| Formula | Case | Method | Remark | Result |
|---|---|---|---|---|
| hydrolysis of the Si-Si bond in SiH2(OH)-Si(SiH3)3 (a cluster model of silicon) in aqueous solution | direct mechanism in pure water, no adduct, 3 extra explicit H2O | LC-ωPBE-D3(BJ)/SMD//B3LYP-D4 | this method missed its lab check | Gibbs energy barrier at 25 °C (largest rise from the reactants or any minimum reached first) 86.5 kJ/mol; log10 of the Eyring rate per bond in s⁻¹ (25 °C, in pure water) -2.4 |
| Si-N bond-breaking reaction in wet etching of silicon nitride by aqueous F⁻ (cluster model Si(NH2)2(OH)-NHSiH3) | 3 extra explicit H2O, [etchant] = 1 M, associative pathway | ωB97M-V/SMD//B3LYP-D4 | this method missed its lab check; ωB97M-V's Si-N barriers are far below those from measured etch rates | Gibbs energy barrier at 25 °C (largest rise from the reactants or any minimum reached first) 71.6 kJ/mol; log10 of the Eyring rate per bond in s⁻¹ (25 °C, 1 mol/L of etchant) 0.2; log10 of the second-order Eyring rate constant per bond in L mol⁻¹ s⁻¹ (25 °C, dilute limit) 0.2 |
| aqueous cleavage of the Ti-N bond of Ti(OOH)(OH)2-NHTi(OH)3 (a cluster model of titanium nitride in peroxide) by water | neat H₂O, hydrolytic route, 3 added explicit H₂O | ωB97M-V/SMD//B3LYP-D4 | this method missed its lab check; the metal has fewer neighbors than in many solids, so may react far more easily than its film; the metal may hold too few waters; ωB97M-V's barriers on metals are below measured ones; forms with a further bridge, which can be much lower, were left out | Gibbs energy barrier at 25 °C (largest rise from the reactants or any minimum reached first) 23.2 kJ/mol; log10 of the Eyring rate per bond in s⁻¹ (25 °C, in pure water) 8.7 |
| oxidative attack of Br2 on the Si–Si bond of Si(SiH3)F2–SiH3 (a cluster representing silicon) in water | etchant conc. 1 M, single-step oxidation, 3 added explicit H₂O | PBE0-D3(BJ)/SMD//B3LYP-D4 | this method missed its lab check | Gibbs energy barrier at 25 °C (largest rise from the reactants or any minimum reached first) 72.7 kJ/mol; log10 of the Eyring rate per bond in s⁻¹ (25 °C, 1 mol/L of etchant) 0.1 |
| hydrolysis of TaO(OH)2–OTaO(OH)2 (a cluster mimicking Ta2O5) at the Ta–O bond promoted by NH3(aq) | 3 additional explicit water molecules, 1 M etchant, hydrolysis | PBE0-D3(BJ)/SMD//B3LYP-D4 | this method missed its lab check; rough, as its top isn't a saddle; the metal has fewer neighbors than in many solids, so may react far more easily than its film; the metal may hold too few waters; ωB97M-V's barriers on metals are below measured ones; forms with a further bridge, which can be much lower, were left out | Gibbs energy barrier at 25 °C (largest rise from the reactants or any minimum reached first) 55.8 kJ/mol; log10 of the Eyring rate per bond in s⁻¹ (25 °C, 1 mol/L of etchant) 3.0 |
| the aqueous cleavage of the Si-C bond of SiF3-CH3 (a cluster model of a low-k organosilicate) by HF2⁻ | no further explicit waters, etchant at 1 mol/L, associative path | r2SCAN-D4/SMD//B3LYP-D4 | this method missed its lab check; with so few waters the separated reactants lie too high, so the etchant seems too reactive | Gibbs energy barrier at 25 °C (largest rise from the reactants or any minimum reached first) 98.2 kJ/mol; log10 of the Eyring rate per bond in s⁻¹ (25 °C, 1 mol/L of etchant) -4.4 |
| Si-N bond breaking by aqueous N(CH3)4⁺/OH⁻ etchant in the Si nitride model cluster Si(NH2)2(OH)-NHSiH3 | extra explicit H2O: 3, etchant: 1 mol/L, preassociated, mechanism: associative | ωB97M-V/C-PCM//B3LYP-D4 | this method missed its lab check; ωB97M-V's Si-N barriers are far below those from measured etch rates | Gibbs energy barrier at 25 °C (largest rise from the reactants or any minimum reached first) 60.0 kJ/mol; log10 of the Eyring rate per bond in s⁻¹ (25 °C, 1 mol/L of preassociated etchant) 2.3 |
| aqueous cleavage of the Si-Si bond of Si(BH3⁻)(SiH3)(OH)-SiH3 (a cluster model of silicon with boron) by water | direct mechanism in pure water, no adduct, 3 extra explicit H2O | DLPNO-CCSD(T)/CBS//B3LYP-D4 plus ωB97M-V/SMD solvation | this method missed its lab check | Gibbs energy barrier at 25 °C (largest rise from the reactants or any minimum reached first) 124.7 kJ/mol; log10 of the Eyring rate per bond in s⁻¹ (25 °C, in pure water) -9.0 |
| hydrolytic Si–Ge cleavage facilitated by aqueous F⁻ in a SiH2(GeH3)-GeH3 cluster representing SiGe | with 3 extra water molecules treated explicitly, 1 mol L⁻¹ etchant, direct pathway involving no adduct | ωB97M-V/SMD//B3LYP-D4 | this method missed its lab check; ωB97M-V's barriers for Ge and SiGe are far above those from measured etch rates | Gibbs energy barrier at 25 °C (largest rise from the reactants or any minimum reached first) 88.9 kJ/mol; log10 of the Eyring rate per bond in s⁻¹ (25 °C, 1 mol/L of etchant) -2.8; log10 of the second-order Eyring rate constant per bond in L mol⁻¹ s⁻¹ (25 °C, dilute limit) -2.8 |
| Ga–P bond cleavage in Ga(OH)2(H2O)-PH2 (a cluster model of GaP) by OH⁻ in aqueous solution | 1 further explicit water, etchant at 1 mol/L, an alternative to the lowest path found, hydrolysis | ωB97M-V/SMD//B3LYP-D4 | this method missed its lab check; the metal has fewer neighbors than in many solids, so may react far more easily than its film; the metal may hold too few waters; with so few waters the separated reactants lie too high, so the etchant seems too reactive; ωB97M-V's barriers on metals are below measured ones | Gibbs energy barrier at 25 °C (largest rise from the reactants or any minimum reached first) 109.4 kJ/mol |
| the aqueous cleavage of the Ge-H bond of GeH(GeH3)2-H (a cluster model of germanium) by F⁻ | 2 further explicit waters, etchant at 1 mol/L, direct path with no adduct | LC-ωPBE-D3(BJ)/SMD//B3LYP-D4 | this method missed its lab check; ωB97M-V's barriers for Ge and SiGe are far above those from measured etch rates | Gibbs energy barrier at 25 °C (largest rise from the reactants or any minimum reached first) 172.0 kJ/mol; log10 of the Eyring rate per bond in s⁻¹ (25 °C, 1 mol/L of etchant) -17.3 |
| splitting of the silicon–hydrogen bond of SiH(SiH3)2–H (a cluster mimicking silicon) by HCl dissolved in water | direct mechanism with no adduct intermediate, 3 additional explicit waters, preformed etchant complex at 1 mol/L | ωB97M-V/C-PCM//B3LYP-D4 | this method missed its lab check | Gibbs energy barrier at 25 °C (largest rise from the reactants or any minimum reached first) 107.8 kJ/mol; log10 of the Eyring rate per bond in s⁻¹ (25 °C, 1 mol/L of preassociated etchant) -6.1 |
| hydrolytic Si–N scission by the acid H3O⁺(aq) in a Si(NHSiH3)2F-NHSiH3 cluster representing silicon nitride | 3 extra explicit H2O, [etchant] = 1 M, associative pathway | r2SCAN-D4/SMD//B3LYP-D4 | this method missed its lab check; ωB97M-V's Si-N barriers are far below those from measured etch rates | Gibbs energy barrier at 25 °C (largest rise from the reactants or any minimum reached first) 48.4 kJ/mol; log10 of the Eyring rate per bond in s⁻¹ (25 °C, 1 mol/L of etchant) 4.3 |
| ethylenediamine-promoted Si–O bond hydrolysis of the SiO2 cluster model Si(OSiH3)2(OH)-OSiH3 in water | microsolvated by 3 extra waters, 1 mol/L etchant, associative route, not the most favorable path found | ωB97M-V/C-PCM//B3LYP-D4 | this method missed its lab check | Gibbs energy barrier at 25 °C (largest rise from the reactants or any minimum reached first) 56.0 kJ/mol |
| Zr-N scission by HCl at an oxidized Zr nitride surface (aqueous, cluster model Zr(OH)3-NH2) | 3 additional explicit water molecules, 1 M preassociated etchant, incoming ligand binds to the metal first | PBE0-D3(BJ)/SMD//B3LYP-D4 | this method missed its lab check; the metal has fewer neighbors than in many solids, so may react far more easily than its film; the metal may hold too few waters; ωB97M-V's barriers on metals are below measured ones | Gibbs energy barrier at 25 °C (largest rise from the reactants or any minimum reached first) 51.8 kJ/mol; log10 of the Eyring rate per bond in s⁻¹ (25 °C, 1 mol/L of preassociated etchant) 3.7 |
| aqueous Si–Si bond cleavage in SiH(SiH3)(OH)-SiH3 (a cluster model of silicon) by H2O with the assistance of H3PO4 | 1 M etchant, 3 more waters treated explicitly, direct channel with no intermediate adduct, distinct from the lowest-lying path found | r2SCAN-D4/SMD//B3LYP-D4 | this method missed its lab check | Gibbs energy barrier at 25 °C (largest rise from the reactants or any minimum reached first) 107.0 kJ/mol |